CuAu-ordered Ga₂PAs / HSE06 / calculated electronic band gap 1.92 eV; vs experiment: GaP0.5As0.5 (alloy, F-43m): band gap 2.05 eV
Ag₃VS₂Te₂ in Cmm2, no. 35 / PBEsol / isotropic aggregate V_S 1.475 km/s / Debye characteristic temperature from elastic data 162.8 K
CdZnHg₂STe₃ in Amm2, no. 38, (001) in-plane biaxial strain of -2.4% / B3PW91 / calculated electronic band gap 0.97 eV
InGa₂Al₃As₆ in P3m1, no. 156, (0001) in-plane biaxial strain of +4.5% / PET-OMAD-S+D3(BJ) (machine-learned potential) / average volume per atom 24.6 A^3/atom
Li3LuBr6 in R3 / PBEsol / stiffness matrix element C13 15.88 GPa / stiffness matrix element C33 45.28 GPa / stiffness matrix element C44 11.82 GPa / VRH Poisson's ratio 0.286 / polycrystalline P-wave velocity 2.991 km/s / isotropic aggregate V_S 1.637 km/s
ScO₂ in C2/m, no. 12, [100] axis strained uniaxially by +1.5% / HSE06+BSE / E_b (lowest direct exciton) 0.748 eV / excitation energy of the lowest-lying bright excitonic state 4.612 eV / n_BSE(589 nm) 2.172
LaNiN in P4₂/mmc, no. 131 / HSE06 (remark: doubtful: it includes the strain energy of another functional's geometry) / formation energy -0.92 eV per atom
ZnCd4S3Te2 in P1 / r²SCAN / electron band mass 0.12 m0
BaMn₂Sn₂ in I4/mmm, no. 139, [100]–[001] shear strain: +2.25% / HISS / mean density of states in a window of roughly ±0.2 eV centred on E_F 0.108 states/eV per atom / maximum spin magnetic moment on a single atom 4.645 μB / strain energy 1.692 meV per atom / shearing stress (τ) 0.872 GPa
Zr₂VN₃ in Amm2, no. 38 / PBEsol / average volume per atom 10.9 A^3/atom
ZrMoSi₂ in P2₁/m, no. 11, constrained to the ZrTiSi₂ lattice / HSE06 / calculated electronic band gap 0.00 eV
MgAu₅As in P4/mmm, no. 123 / HSE06 / formation energy -0.14 eV per atom
SrGe₂Br₆ in C2/m, no. 12 / optB88-vdW / calculated minimum direct energy gap 2.700 eV
MgYCuZn in F-43m, no. 216 / PBEsol / compression modulus 72 GPa
SnPt₃S₈ in C2/m, no. 12, constrained to the SnPt₃Se₈ lattice / rVV10 / calculated minimum direct energy gap 0.756 eV
CsKAuAs in Ama2, no. 40, constrained to the RbKAuAs lattice / HSEsol+SOC (remark: without LO-TO splitting) / highest Γ-point phonon frequency 228 cm⁻¹